Computed values

Calculations on monoclinic ordered SrCaSi0.5Ge0.5O4 (No. 5) with MACE-MPA-0 (machine-learned potential) yield a volume of 15 Å³ per atom.